Task: estimate the HSE06-D3(BJ)//r2SCAN+rVV10 result for the reaction Ge-H* + ZrCp(NMe2)3 → Ge-NMe2* + ZrH(C5H5)(NMe2)2 (ligand's swap with surface hydrogen) on Ge(100)-(2×1) with H-Ge-Ge-H surface dimers (1.28 nm² surface cell) (remark: not checked against measurements; a lower path may exist).
Answer: activation barrier (from the adsorbed state) 0.96 eV, transition-state energy (relative to the separated reactants) 0.13 eV, reverse barrier (from the adsorbed products) 0.11 eV and overall barrier (largest rise from any state to a later one, desorption included) 1.49 eV

Task: estimate the RPBE//r2SCAN+rVV10 result for the etch step (*Si)(*SiH)2SiH + H2O(g) + H2O(g) → (*SiH)2SiH(OH) + *SiH + H2O(g) (H2O breaking the Si-Si back bond, with a second H2O as the proton's relay) on Si(110), with one H on each top Si atom (1.25 nm² cell) (remark: r2SCAN+rVV10 missed its lab check on barriers; a higher saddle may lie on the way; a lower path may exist; the saddle covers only a later part of the step).
Answer: activation barrier (from the adsorbed state) 2.10 eV and transition-state energy (relative to the separated reactants) 2.03 eV

Task: estimate the RPBE//r2SCAN+rVV10 result for the reaction O-Mg(C5H5)* + H2 → O-MgH* + CpH (co-reactant's ligand exchange; following O-H* + MgCp2 → O-Mg(C5H5)* + CpH; the grafted Mg is bonded to one O and one OH of the surface) on (101) surface of α-cristobalite SiO2 with 4.9 Q³ silanols per nm² (1.63 nm² supercell) (remark: r2SCAN+rVV10 missed its lab check on barriers).
Answer: activation barrier (from the adsorbed state) 0.96 eV, transition-state energy (relative to the separated reactants) 1.13 eV, reverse barrier (from the adsorbed products) 0.40 eV and overall barrier (largest rise from any state to a later one, desorption included) 1.13 eV

Q: What does r2SCAN+rVV10 give for the etch step (*N)2(*NH)Ti(NH2) + HF(g) → (*N)2(*NH)TiF + NH3(g) (HF replacing NH2; Ti in place of the reacting Si atom) on (0001)-oriented β-Si3N4 covered by NH2 and NH species at respective areal densities of 6.0 and 6.0 per nm² (1.50 nm² surface cell) (remark: this method missed its lab check on barriers; a higher saddle may lie on the way; the saddle covers only a later part of the step)?
A: The activation barrier (from the start of the path) is 0.02 eV, the transition-state energy (relative to the separated reactants) is -1.42 eV and the overall barrier (largest rise from any state to a later one, desorption included) is 0.27 eV.